First-principles data

Within DFT (PBEsol), Zn2SSe [P-4m2] (P-4m2 order with 67% unlike pairs) is found to have a lattice parameter a of 3.889 Å, a lattice constant c of 10.99 Å, a ρ of 4.830 g/cm³ and a ⟨dNN⟩ of 2.360 Å.